DFT results

Compound	Symmetry	Theory	Bulk modulus [GPa]
CdHg₂S₂Se	R3m	PBEsol	57